We ran r²SCAN+rVV10 on a 5-layer stack of MoS2 in AbA BaB CbC BcB CbC stacking (sites lettered from the bottom, anions in capitals) (remark: not checked against measurements) and found that its avg. ESP at layer 5 atoms minus avg. ESP at layer 4 atoms (bottom-up numbering) is -7.5 mV and its net electron transfer from layer 4 to the overlying layer 5 is 0.07 ×10¹² cm⁻².
When a 5-layer stack of BN in Ab Ba Ac Ca Ac stacking (sites lettered from the bottom, anions in capitals) is calculated with r²SCAN+rVV10 (remark: not checked against measurements), the avg. ESP at layer 5 atoms minus avg. ESP at layer 4 atoms (bottom-up numbering) is -26.1 mV and the net electron transfer from layer 4 to the overlying layer 5 is 0.17 ×10¹² cm⁻².